First-principles data

Y5Co4C8Cl2 (space group Amm2, No. 38)
functional: DFT (PBE)
formation energy per atom: -0.6 eV/atom

CsAg2AuTe2 (space group C2/c)
functional: DFT (r2SCAN)
formation energy per atom: -0.5 eV/atom